We ran Boltzmann transport with scattering in proportion to the density of states (r2SCAN's bands fitted to HSE06's, with spin-orbit coupling) on rhombohedral ScRhSe$_{3}$ (space group R3c) (temperature: 600, bands: hse06) and found that its Seebeck coefficient without doping at 600 K, with scattering in proportion to the density of states is 264 μV/K.

We ran Boltzmann transport with scattering in proportion to the density of states (r2SCAN's bands fitted to HSE06's, with spin-orbit coupling) on trigonal Bi$_{2}$Te$_{3}$ (space group P$\bar{3}$m1) (temperature: 600, bands: hse06) and found that its Seebeck coefficient without doping at 600 K, with scattering in proportion to the density of states is -146 μV/K.